Calculated properties

1. Cu2BC4NI2 [C2]: r2SCAN+rVV10 ΔHf -0.14 eV/atom
2. YLuKSbO6 [C2]: DFT (r2SCAN) ΔHf -2.77 eV/atom
3. CuMn2P2N5 [Cmc21]: r2SCAN+rVV10 ΔHf -0.56 eV/atom
4. beta'-samarium(III) molybdate: r2SCAN+U ΔHf -2.61 eV/atom; vs observed: formation enthalpy -4276 kJ/mol (orthorhombic)
5. Y4RuS3 [Pm-3m]: DFT (r2SCAN) ΔHf -1.68 eV/atom
6. La3NaO4 [Pm-3m]: DFT (r2SCAN) ΔHf -2.93 eV/atom
7. SnOs4Sc3 [Im-3m]: SCAN ΔHf -0.31 eV/atom
8. PaTlO3 [Pm-3m]: DFT (r2SCAN) ΔHf -2.95 eV/atom
9. indium tribromide (InBr3) [R-3m]: DFT (r2SCAN) ΔHf -1.01 eV/atom; vs observed: InBr3 (C2/m): formation enthalpy -97.2 kcal/mol (298 K)
10. W2Ta3B12 [R-3m]: DFT (r2SCAN) ΔHf -0.50 eV/atom
11. MgHg3S4 [I-42m]: r2SCAN+rVV10 ΔHf -0.55 eV/atom
12. Ti2MgN3 [Immm]: DFT (PBEsol) ΔHf -1.61 eV/atom
13. AlIrTaLi [F-43m]: DFT (r2SCAN) ΔHf -0.75 eV/atom
14. PtO2 [R-3m]: r2SCAN+D4 ΔHf -0.58 eV/atom; vs observed: PtO2 (phase not stated): formation enthalpy -134 kJ/mol (298 K)
15. AgNO3 [P212121]: HSE06+D3 ΔHf -0.23 eV/atom; vs observed: AgNO3 (Pbca): formation enthalpy -124.4 kJ/mol (298 K)
16. Cu3LaO4 [Pm-3n]: DFT (r2SCAN) ΔHf -1.58 eV/atom